DFT results

We ran HSE06 (partly with r²SCAN force constants) + T-matrix on substitutional potassium on the carbon site in 3C-silicon carbide (q = +3) (remark: not checked against measurements; the defect's scattering is probably a little low; a charged defect's resonance can depend on the cell's size; from a small supercell, whose images affect the defect strongly) and found that its ν_res, lowest resonant scattering frequency of phonons, sharp or broad, from phase shifts is 3.3 THz.